Simulation summary

## orthorhombic NaIn(SeO3)2 [Pnma, No. 62]
HSE06 results
calculated band gap: 5.0 eV

## cubic Ni21Zn2B6 [Fm-3m, No. 225]
r²SCAN results
remark: metallic, and in good metals electrons carry most of the heat
bulk over shear modulus: 2.53
longitudinal sound speed: 6.50 km/s
transverse sound speed: 3.31 km/s
mean sound speed: 3.71 km/s
Debye temperature: 519 K
minimum lattice thermal conductivity: 1.6 W/(m K)